Crystal & Space group & Theory & ε″ (interband, 3 eV) & ε″ (interband, 5 eV) \\
\hline
LaNiSb & I41md & r²SCAN & 9.7 & 10 \\